compound & symmetry & case & functional & remark & result \\
\hline
β-Si$_3$N$_4$(0001) with OH and NH coverages of 6.0 and 6.0 nm⁻² & - & band of the Si-O stretch of OH bonded to Si (one mode per cell) at the reacting site after the step O-H* + SiMe3(NMe2) → O-SiMe3* + HNMe2, in-plane cell area of 1.5 nm² & GGA-PBEsol & such values missed their lab check in r2SCAN+rVV10; the product may have lower forms & ω$_{harm}$ 906 cm-1 \\
hydroxylated (101) face of α-cristobalite SiO$_2$ with 4.9 OH nm⁻² present as single silanols & - & band of the O-H stretch of hydrogen-bonded OH bonded to Si (2 modes per cell) at the reacting site before the step B-O-H* + HfCl4 → B-O-HfCl3* + HCl (earlier: BCl3 binds at O-H and loses Cl as HCl, then H2O replaces the grafted group's Cl with OH, releasing HCl (twice)), in-plane cell area of 1.6 nm² & r²SCAN+rVV10 & such values missed their lab check in r2SCAN+rVV10 & intensity-weighted mean harmonic frequency 3577 cm-1; harmonic wavenumber ν̃ of the deuterated analogue (D instead of H) 2609 cm-1 \\
zinc-blende GaAs & F-43m & C on As's site next to Ga on As's site, charge +1, Cs symmetry, local vibrational mode: the 2nd highest of 3 & r²SCAN & the structure may be metastable in r2SCAN; the ground state's spin is unsure & harmonic vibrational wavenumber 568 cm-1; harmonic vibrational frequency (64-site supercell, single k-point) 574 cm-1; ω$_{harm}$ (¹²C → ¹³C at the defect's C) 547 cm-1 \\
otherwise H-terminated Si(110) & - & band of the bend of SiH bonded to three Si (6 modes per cell) beside the reacting site before the step SiHCl3(g) → SiCl3* + H* (at two bonded surface atoms (bare Si and bare Si)), in-plane cell area of 1.3 nm² & GGA-PBEsol & - & intensity-weighted mean harmonic frequency 588 cm-1 \\
hafnium zirconium oxide (HfZrO$_4$) & Pc, No. 7 & N replacing O complexed with Y replacing Hf, polar orthorhombic phase, Hf and Zr in alternate (001) planes, charge +3, at a 3-fold site of O, C1 symmetry, local vibrational mode: the 2nd highest of 2, mainly a stretch of O-N & HSE06 at r²SCAN's lattice & its lab check passed, but had no case like this & harmonic vibrational wavenumber 1081 cm-1 \\
3C-SiC & - & B replacing C complexed with B replacing Si, 3C polytype, charge -1, C3v symmetry, local vibrational mode: the 2nd highest of 2, 2-fold degenerate, in a phonon gap & r²SCAN & its lab check passed, but had no case like this & harmonic vibrational wavenumber 718 cm-1; ω$_{harm}$ (¹¹B → ¹⁰B at both defect B atoms) 723 cm-1 \\
tungstenite (WS$_2$) & P6$_3$/mmc, No. 194 & Ta replacing W complexed with a H interstitial, 2H polytype, at the measured lattice, charge 0, C2v symmetry, local vibrational mode: the 2nd highest of 4 & r²SCAN & - & harmonic vibrational wavenumber 1600 cm-1; harmonic vibrational frequency of the deuterated defect (H → D) 1134 cm-1 \\
bare (0001)-oriented Ru & - & band of the bend of CH bonded to two C and Ru (the 6th highest in wavenumber of 6 such; 2 modes per cell) at the reacting site before the step C5H5* + H* → CpH (earlier: CpH dissociates at a bond to H), in-plane cell area of 1.0 nm² & rev-vdW-DF2 & such values missed their lab check in r2SCAN+rVV10 & intensity-weighted mean harmonic frequency 726 cm-1 \\
bare (111)-oriented Ag & - & band of the antisymmetric deformation of CH3 bonded to Si (mixed with the antisymmetric deformation of CH3 bonded to N; 6 modes per cell) at the reacting site after the step SiMe3(NMe2) → SiMe3* + NMe2*, in-plane cell area of 1.2 nm² & rev-vdW-DF2 & such values missed their lab check in r2SCAN+rVV10; the product may have lower forms & intensity-weighted mean harmonic frequency 1397 cm-1 \\
a-InGaZnO$_4$ surface at a coverage of 6.9 OH/nm² & - & band of the bend of OH bonded to Ga and In (mixed with the bend of OH bonded to two Zn; the 3rd highest in wavenumber of 4 such; one mode per cell) at the reacting site after the step O-H* + WF6 → O-WF5* + HF, in-plane cell area of 1.2 nm² & r²SCAN+rVV10 & such values missed their lab check in r2SCAN+rVV10; one small patch, and a learned potential made the glass; the product may have lower forms & ω$_{harm}$ 842 cm-1; harmonic wavenumber ν̃ of the deuterated analogue (D instead of H) 602 cm-1 \\
cubic In$_2$O$_3$ & - & W replacing In complexed with an O self-interstitial, charge +1, C1 symmetry, local vibrational mode: the 3rd highest of 5, mostly of atoms other than the defect's O & HSE06 at r²SCAN's lattice & its lab check passed, but had no case like this & harmonic vibrational wavenumber 690 cm-1 \\
β-Ga$_2$O$_3$ & - & Si replacing Ga complexed with Ti replacing Ga, charge +1, at a 4-fold site of Ga and a 6-fold site of Ga, Cs symmetry, local vibrational mode: the highest of 4 & PBEsol at r²SCAN's lattice & its lab check passed, but had no case like this & harmonic vibrational wavenumber 872 cm-1 \\